Computed values

When Ag5Si (space group P-62m) is calculated with r²SCAN (remark: without LO-TO splitting), the highest zone-center phonon is 185 cm-1.
We ran PBEsol+D3 on Al3As2Sb (space group P3m1) (+1% biaxial strain in the (0001) plane) and found that its volume is 25.3 Å³/atom.
When Al3CuRu2 (space group No. 65) (at 2.5 GPa) is calculated with PET-OMAD-S (machine-learned potential) (remark: without LO-TO splitting), the highest zone-center phonon is 399 cm-1.
When CrB-type VB (space group Cmcm) is calculated with GGA-PBEsol, the density of states within about 0.2 eV of the Fermi level is 0.304 states/eV per atom and the mean Fermi velocity is 4.035 10⁵ m/s.
When ZnTe (space group F-43m) (+4.5% shear strain between [001] and [110]) is calculated with Stillinger-Weber (force field), the energy relative to the unstrained cell is 4.171 meV/atom and the shear stress is 1.050 GPa.
We ran PBEsol+D3(BJ) on Ag2In (space group C2/m) (on the lattice of Mg2In) (remark: doubtful) and found that its mean Fermi velocity is 11.10 10⁵ m/s.
We ran r²SCAN on TlScZnSSe3 (space group No. 1) and found that its computed smallest direct gap is 1.687 eV.
We ran GGA-PBEsol on AgMgI3 (space group No. 148) and found that its formation energy is -0.89 eV/atom.
We ran MACE-MPA-0 (machine-learned potential) on BeSr3N2O (space group No. 123) and found that its lowest optical phonon at the zone centre (negative if imaginary) is 74.92 cm⁻¹.
When Ga2Ir3B (space group No. 25) is calculated with LDA (remark: doubtful: it includes the strain energy of another functional's geometry), the formation energy is -0.32 eV/atom.
When In4Ga3P3As4 (space group R3m) is calculated with LDA (remark: doubtful: it includes the strain energy of another functional's geometry), the formation energy is -0.23 eV/atom.
When Ag4PdPt (space group No. 47) is calculated with AM05, the computed band gap is 0.00 eV.
When AgAl3Ba2 (space group No. 166) is calculated with SevenNet-l3i5 (machine-learned potential), the formation energy is -0.22 eV/atom.
When MoSiGe (space group No. 153) (biaxial ε_∥ = -0.75%, (0001) plane) is calculated with GGA-PBEsol, the lowest optical phonon at the zone centre (negative if imaginary) is 151.6 cm⁻¹.
We ran BEEF-vdW on CaBaSbF (space group No. 129) and found that its computed smallest direct gap is 1.422 eV.
When Zn3MgSe3Te (space group No. 156) (biaxial ε_∥ = -1%, (11-20) plane) is calculated with PET-OMAD-S (machine-learned potential) (remark: without LO-TO splitting), the highest zone-center phonon is 304 cm-1.
When BiSrRbBr6 (space group No. 149) is calculated with GGA-PBEsol, the formation energy is -1.58 eV/atom.
When Sc4SiGe3 (space group No. 8) is calculated with GGA-PBEsol, the volume is 18.3 Å³/atom.
We ran r²SCAN on Co4TiSc (space group No. 216) (in the ScHfCo4 lattice) (remark: doubtful: two programs disagree under PBEsol) and found that its Drude plasma energy (mean over directions) is 3.763 eV and its resistivity times mean free path, ρλ (mean over directions) is 11.03 10⁻¹⁶ Ω m².
We ran HISS on Cu2ScBaSi2 (space group No. 164) and found that its density of states within about 0.2 eV of the Fermi level is 0.289 states/eV per atom.
When AlRu3Ti2 (space group No. 123) (+3.6% biaxial (001) strain at constant perpendicular cell length) is calculated with r2SCAN+SOC, the energy relative to the unstrained cell is 56.60 meV/atom and the mean in-plane stress, positive in tension is 16.51 GPa.
When SnGaCuZr (space group No. 2) is calculated with HSE, the volume is 17.9 Å³/atom.
When LuAcNa2Te4 (space group No. 10) is calculated with MN15, the computed smallest direct gap is 3.250 eV.
When MoTiN2 (space group No. 149) is calculated with r²SCAN, the resistivity from phonons at 300 K (in the basal plane) is 69.52 μΩ cm, the resistivity from phonons at 300 K (along c) is 123.6 μΩ cm, the electron-phonon coupling constant λ is 0.674 and the electrons' mean free path at 300 K is 2.849 nm.